crystal  symmetry  method  result
lead dioxide  C2/m  r²SCAN  second-order elastic constant C11 150 GPa; second-order elastic constant C12 87.1 GPa; second-order elastic constant C13 64.8 GPa; second-order elastic constant C22 233 GPa; second-order elastic constant C23 68.4 GPa; second-order elastic constant C33 72.0 GPa
Hg3Gd  P63/mmc  r²SCAN  second-order elastic constant C11 85.4 GPa; second-order elastic constant C12 60.5 GPa; second-order elastic constant C13 50.1 GPa; second-order elastic constant C33 110 GPa; second-order elastic constant C44 18.6 GPa
Na2Pd3O4  Immm  r²SCAN  second-order elastic constant C44 8.7 GPa; second-order elastic constant C55 30.2 GPa; second-order elastic constant C66 59.3 GPa
Zn4Ag3  P63/m  r²SCAN  second-order elastic constant C11 137 GPa; second-order elastic constant C12 90.1 GPa; second-order elastic constant C13 80.3 GPa; second-order elastic constant C33 162 GPa; second-order elastic constant C44 32.8 GPa